First-principles data

At the r2SCAN meta-GGA level, InGaSn [Fmmm] shows a hyperbolic window width of 0.00 eV and an interband ε_2 averaged over 800–2500 nm of 93.
According to r2SCAN meta-GGA, TbRh3B2 [P6/mmm] has a hyperbolic window width of 0.00 eV and an interband ε_2 averaged over 800–2500 nm of 32.
According to r2SCAN meta-GGA, Mg4Ag2In5 [P2/m] has a hyperbolic window width of 0.00 eV and an interband ε_2 averaged over 800–2500 nm of 79.
According to r2SCAN meta-GGA, BaCa2MgRh [P4/mmm] has a hyperbolic window width of 0.00 eV and an interband ε_2 averaged over 800–2500 nm of 18.
At the r2SCAN meta-GGA level, Pt8Zn2Ge [C2/m] shows a hyperbolic window width of 0.00 eV and an interband ε_2 averaged over 800–2500 nm of 51.
At the r2SCAN meta-GGA level, Ca2Au3Ga [Cm] shows a hyperbolic window width of 0.00 eV and an interband ε_2 averaged over 800–2500 nm of 40.
According to r2SCAN meta-GGA, Ba2PtCu [P2_1/m] has a hyperbolic window width of 0.00 eV and an interband ε_2 averaged over 800–2500 nm of 14.
At the r2SCAN meta-GGA level, Ca2Y2Rh3 [R-3m] shows a hyperbolic window width of 0.00 eV and an interband ε_2 averaged over 800–2500 nm of 46.